First-principles data

Formula & Space group & System & measured & Method & Remark & Theoretical band gap [eV] \\
\hline
InGaAsP & P$\bar{4}$m2 & +0.75% uniaxial strain along [001] & - & HISS & - & 1.6 \\
Al$_{2}$BP$_{2}$As & I$\bar{4}$m2 & -1.6% biaxial strain in the (001) plane & - & MGGAC & - & 1.5 \\
LuMgNO & P4/mmm & on the lattice of LuFeNO & - & HSE & - & 2.3 \\
Zr2TiN & P63/mmc & - & - & PBEsol+DMFT & - & 0.0 \\
Tl$_{2}$O$_{2}$ClI & Pmm2 & +1.2% biaxial strain in the (001) plane & - & r²SCAN & doubtful: the gap is so narrow that the bands may be crossed or inverted & 0.1 \\
HfPdNi$_{2}$Ge$_{2}$ & P4mm & - & - & WC & - & 0.0 \\
La$_{2}$Fe$_{2}$O$_{3}$S$_{2}$ & I4/mmm & - & - & GGA-PBEsol & - & 0.0 \\
pyrite-type NiS$_{2}$ & Pa$\bar{3}$ & - & band gap = 0.3 eV (vaesite, 300 K, approximate value) & HSE & - & 0.0 \\
Hg$_{3}$As$_{2}$BrCl & P1 & - & - & GW (G0W0@HSE06) & - & 1.6 \\
layered antiperovskite Li$_{7}$O$_{2}$Br$_{3}$ & I4/mmm & - & - & DD-RSH-CAM & - & 7.7 \\
CsCl-type RuZr & - & - & - & PBEsol+DMFT & - & 0.0 \\
ordered Si$_{0.3}$Ge$_{0.7}$ & R3m & -1% biaxial strain in the (0001) plane & - & AM05 & - & 0.3 \\
TaIrSi & F$\bar{4}$3m & -4.5% uniaxial strain along [111], other dimensions held & - & DSH & - & 1.1 \\
MgSn$_{2}$S$_{2}$Se & I4/mmm & - & - & PBE0 & - & 1.6 \\
BeS & P4$_{2}$/mnm & +4.5% biaxial strain in the (001) plane & unstrained BeS (F-43m): band gap = 5.5 eV & B3PW91 & - & 4.8 \\
Ca3SnGe2Te6 & P1 & - & - & AM05 & - & 0.7 \\